Simulation summary

Formula	Symmetry	Case	Method	Remark	Result
Ni3CoGeSi	P3m1	lattice parameters set to PdNi3GeSi values	PBEsol	-	⟨d_NN⟩ 2.379 angstrom; mean Co-site bond distance (CN = 14) 2.625 angstrom
PbSb	P4/mmm	-	r²SCAN+D3(BJ)	-	atomic volume 30.7 Å³ per atom
AgFe3	Pm-3m	-	PET-OMat-S (machine-learned potential)	without LO-TO splitting	highest-frequency Γ mode without LO–TO splitting 252 cm⁻¹
Sn2Si4CGe5	Cm	at 2 gigapascals	PET-MAD-S 1.6 (machine-learned potential)	-	atomic volume 20.8 Å³ per atom